monoclinic ZrO2 (space group P21/c), La on Zr's site next to Ti on Zr's site, charge -2, spin 1/2, about C1 symmetry, nucleus: Zr with 7 O at 2.06 to 2.23 Å, 3.27 Å from the atom with the most spin | PBEsol on HSE06 geometries (remark: hardly checked against measurements for such a metal; the isotropic part is numerically unsure by about 3 MHz; the isotropic part lacks core polarization) | ⁹¹Zr isotropic hyperfine coupling constant: -2.62 MHz